Simulation summary

Formula, Symmetry, Method, Formation enthalpy [eV atom⁻¹]
Ag3BiSe4, P-43m, PBEsol, -0.03
Cs2Ag2Cd2Te3Se, C2, PBEsol, -0.60
BaAgGa3, I4mm, MS1, -0.42
Mg4CuGa, I422, MS-B86bl, -0.13